First-principles data

| crystal | space group | case | method | remark | result |
|---|---|---|---|---|---|
| Ni3InSnS2 | R-3m, #166 | neutral In-site vacancy, 28-atom cell | OFR2 | - | density of states within about 0.4 eV of the Fermi level 0.474 states/eV per atom |
| KNaZn3O4 | Cm | neutral O vacancy (next to 1 Na and 3 Zn), 27-atom cell, from the pure elements | HSE06 hybrid DFT | doubtful: it includes the strain energy of another functional's geometry | defect formation energy 3.97 eV |
| TiRh4Al5 | P4/mmm, #123 | - | DFT (PBEsol) | - | volume 13.7 Å³ per atom |
| MoCoGe | - | (001) film, about 14 Å thick (on the ordered crystal's own axes), with Ta for the outermost Mo | DFT (PBEsol) | - | work function 4.38 eV |
| SnSi3CGe3 | R3m | - | DFT (PBEsol) | - | volume 19.8 Å³ per atom |
| KZrF5 | Immm, #71 | - | DFT (PBEsol) | - | energy of formation -3.52 eV per atom |
| ordered In0.5Ga0.5N | - | slab cut parallel to the (100) plane, about 8 Å thick ({11-20} on the underlying hexagonal axes), with Y for the outermost In | DFT-LDA | - | ionization potential 4.25 eV |
| ScZrFeSi2 | C2/m, #12 | - | r2SCAN meta-GGA | - | density of states within about 0.4 eV of the Fermi level 0.609 states/eV per atom |
| Co3NiB4 | Cm, #8 | - | HSE06 hybrid DFT | doubtful: it includes the strain energy of another functional's geometry | energy of formation -0.13 eV per atom |
| Na3CoO2 | P42/mnm | - | DFT (PBEsol) | - | volume 16.6 Å³ per atom |
| VO2 | P-1 | - | HSE06 hybrid DFT | - | largest spin moment on one atom 1.552 μB |
| KTlI2 (11-20) | R-3m, #166 | 4.9 Å film | r2SCAN meta-GGA | - | computed band gap 3.98 eV |
| LaZnAl | C2/m, #12 | - | r2SCAN+SOC | doubtful: it includes the strain energy of another functional's geometry | energy of formation -0.48 eV per atom |
| Ag8Cu | - | slab cut parallel to the (100) plane, about 9 Å thick ({731} on the underlying cubic axes) | DFT (PBEsol) | - | work function 4.31 eV |
| ordered CuIn0.5Al0.5O2 | Pmma, #51 | neutral Al-site vacancy, 32-atom cell | mBEEF | - | net spin moment of the cell 3 μB; largest spin moment on one atom 0.273 μB |
| CaRuFeSi2 | I-4m2, #119 | neutral Ru-site vacancy, 25-atom cell, from the pure elements | PET-OMat-S (machine-learned potential) | - | defect formation energy 2.11 eV |